Simulation summary

Compound  Symmetry  System  Method  Remark  Result
CaTaGe (101) surface  P4/nmm, no. 129  thickness t = 14.3 Å  AM05  doubtful: it includes the strain energy of another functional's geometry  specific surface energy 1.8 J/m2
Fr3HCl2  P-3m1  Cs substituting for Fr (next to 3 Cl and 3 H), 1 in 12  hybrid DFT (HSE06)  -  calculated largest energy gap near the Fermi level 3.680 eV; calculated electronic gap between occupied and empty levels 3.680 eV
DyPtSb  F-43m  (110) surface, 4.6 Å film  WC  doubtful: the cells may be in different spin or electronic states, so their differences needn't come from the stated change  density of states within about 0.2 eV of the Fermi energy 0.298 states/eV per atom; spin polarization near EF 38.44 %; largest local spin magnetic moment μ_spin 5.103 μB
SrAgCrSe3  P21/m, no. 11  neutral Se on the Ag site (SeAg), 24-site supercell  DFT (r2SCAN)  doubtful: the moment doesn't fit the electron count, so bands are partly filled on this k-mesh  net magnetic moment of the simulation cell (spin only) 12.33 μB; largest local spin magnetic moment μ_spin 3.213 μB
CuVO3  Im-3, no. 204  -  DFT-PBEsol  -  average volume per atom 9 A^3/atom
NaAgF2  R-3m, no. 166  Hg on the Na site (HgNa), substituted fraction x = 1/7  optPBE-vdW  -  calculated largest energy gap near the Fermi level 1.207 eV; calculated electronic gap between occupied and empty levels 0.000 eV
Y2V2O7  Fd-3m, no. 227  Ni on the vanadium site (Ni_V), substituted fraction x = 1/8  DFT (r2SCAN)  -  density of states within about 0.4 eV of the Fermi energy 0.192 states/eV per atom; spin polarization near EF 99.70 %; net magnetic moment of the simulation cell (spin only) 7 μB; largest local spin magnetic moment μ_spin 1.492 μB
Rb2VSe5 (001) surface  C2, no. 5  thickness t = 9.8 Å  r²SCAN+rVV10  not the ground state  calculated smallest valence-to-conduction band gap at the same k-point 0.265 eV
perovskite YGaO3  -  Ge on the O site (GeO) (4-fold site), substituted fraction x = 1/24  hybrid DFT (HSE06)  -  calculated largest energy gap near the Fermi level 2.628 eV; calculated electronic gap between occupied and empty levels 2.628 eV
CsRb4CuSb2  R-3m  -  hybrid DFT (HSE06)  -  energy of mixing ΔE_mix (reference states: Cs5CuSb2 and Rb5CuSb2, both in space group R-3m) -7.843 meV/atom
Sr2GaSbP  P21/m, no. 11  -  DFT (r2SCAN)  -  length of lattice vector a 7.392 Å; unit cell dimension b 4.445 Å; lattice constant c 9.711 Å; mass density 4.341 g/cm^3; nearest-neighbor distance averaged over all atoms 2.633 Å; conventional-cell β 107.5 deg
ordered Mg0.2Cd0.8S  I-4m2, no. 119  -  mBEEF  -  directionally averaged hole effective mass (harmonic mean) 0.529 mₑ
AgInSTe (010) surface  Cc, no. 9  thickness t = 8.6 Å  hybrid DFT (HSE06)  -  calculated bandgap energy 2.1 eV
Ba2LuInO5  Cm, no. 8  -  DFT (r2SCAN)  -  energy of mixing ΔE_mix (reference states: Ba2Lu2O5 and Ba2In2O5, both in space group C2/m) 0.315 meV/atom
MgCd3HgTe5 (010) surface  Cm, no. 8  thickness t = 4.6 Å  hybrid DFT (HSE06)  -  calculated smallest valence-to-conduction band gap at the same k-point 2.692 eV
Ti2Sn3S4Se6  Cm, no. 8  -  r²SCAN+D3(BJ)  -  calculated smallest valence-to-conduction band gap at the same k-point 0.747 eV